Simulation summary

crystal & symmetry & case & method & remark & result & experiment \\
\hline
Cu$_2$Hf & P6/mmm, No. 191 & Ag atom occupying a Cu lattice site, 1 in every 24 substituted & hybrid DFT (HSE06) & - & electronic density of states near the Fermi level (within about 0.4 eV) 0.407 states/eV per atom & - \\
Zr4C3O & Cmmm & neutral H interstitial, 32-atom cell, from the pure elements & SCAN+rVV10 & doubtful: it includes the strain energy of another functional's geometry & formation enthalpy 1.0 eV & - \\
W4SnS10 & Cm & - & rVV10 & - & enthalpy of formation -0.7 eV per atom & - \\
GeSi$_3$C$_3$Sn & P3m1, No. 156 & neutral H in an interstitial position, 48-atom cell, μ$_i$ = μ$_i$(pure element) & r2SCAN+SOC & doubtful: it includes the strain energy of another functional's geometry & formation enthalpy 0.6 eV & - \\
ilmenite-type NbLiO$_3$ & R$\bar{3}$, No. 148 & Sn atom occupying a Nb lattice site, 1 in every 8 substituted & hybrid DFT (HSE06) & - & calculated largest spacing between adjacent energy levels near the Fermi level 4.459 eV; calculated ε(lowest unoccupied) − ε(highest occupied) 0.370 eV; net μ$_{spin}$ per cell 1 Bohr magnetons; largest local spin magnetic moment μ$_{spin}$ 0.245 Bohr magnetons & undoped NbLiO3 (R3c): band gap = 4.0 eV (approximate value) \\
CoHfAs & Pnma, No. 62 & (100) facet, 9.6 Å thick film & mBEEF & - & workfunction 4.6 eV & - \\
Na3GaI4 & I4/mmm & - & BEEF-vdW & doubtful: it includes the strain energy of another functional's geometry & enthalpy of formation -1.2 eV per atom & - \\
AlY$_2$LaC & P2/m, No. 10 & Ba atom occupying a La lattice site, 1 in every 6 substituted & HSEsol & - & electronic density of states near the Fermi level (within about 0.4 eV) 0.416 states/eV per atom & - \\